Simulation summary

polar orthorhombic HfO<sub>2</sub> (#29), Cu<sub>Hf</sub>, 1 in 8; PET-OMat-S (machine-learned potential); substitution energy 11.4 eV
CoNi<sub>2</sub>S<sub>4</sub> (#70), Bi<sub>Co</sub>, 1 in 4; DFT (PBEsol); substitution energy 2.8 eV
Mo3B2 (P4/mbm), Ga substituting for B, 1 in 12; r2SCAN meta-GGA; substitution energy 2.1 eV
Ge4Si (Cm), Ga substituting for Ge (site 1 of 8), 1 in 24; DFT-LDA (remark: doubtful); substitution energy 0.2 eV
ordered CoGe<sub>0.25</sub>Si<sub>0.75</sub> (#146), In<sub>Ge</sub>, 1 in 4; DFT (PBEsol); substitution energy 1.7 eV
Al3GaSb3Bi (Pmm2), Sn substituting for Al (next to 1 Bi and 3 Sb), 1 in 12; PET-MAD-S 1.6 (machine-learned potential); substitution energy 0.5 eV
ordered SnGe<sub>0.5</sub>Si<sub>1.5</sub>N<sub>4</sub> (#5), Al<sub>Si</sub> (site 1 of 2), 1 in 6; DFT (PBE); substitution energy 1.0 eV
B2 MgAu (#221), Zn<sub>Au</sub>, 1 in 16; PET-OMat-S (machine-learned potential); substitution energy 1.0 eV
2H-GaAs, Pb<sub>Ga</sub>, 1 in 24; DFT-LDA (remark: doubtful: it includes the strain energy of another functional's geometry); substitution energy 1.6 eV
C (#69), N<sub>C</sub>, 1 in 48; SCAN (remark: doubtful: it includes the strain energy of another functional's geometry); substitution energy 0.5 eV
Mg4Se3S (Pm-3m), Cl substituting for S, 1 in 4; DFT-LDA (remark: doubtful: it includes the strain energy of another functional's geometry); substitution energy 0.7 eV
AlF3 (Cmcm), Sn substituting for Al (site 1 of 2), 1 in 6; SevenNet-l3i5 (machine-learned potential); substitution energy 6.0 eV
ZnGaPS (#160), Se<sub>S</sub>, 1 in 7; vdW-DF2 (remark: doubtful: it includes the strain energy of another functional's geometry); substitution energy 0.6 eV
delta-MoN (#186), substitutional vanadium impurity at the Mo site (site 2 of 2), 1 in 16; DFT (PBEsol); substitution energy -1.2 eV
ordered Ge<sub>0.375</sub>Si<sub>0.625</sub> (#25), Ga<sub>Ge</sub> (site 1 of 3), 1 in 12; DFT-LDA (remark: doubtful: it includes the strain energy of another functional's geometry); substitution energy 0.4 eV
ordered W<sub>0.25</sub>Mo<sub>0.75</sub>Se<sub>0.5</sub>Te<sub>1.5</sub> (#187), P<sub>Se</sub>, 1 in 6; vdW-DF-cx (remark: doubtful: it includes the strain energy of another functional's geometry); substitution energy 0.9 eV